First-principles data

ScNi₄Au in #216, Zn incorporated on the Ni sublattice, 25% Zn by r2SCAN → DOS within ~0.4 eV of E_F 0.575 states/eV per atom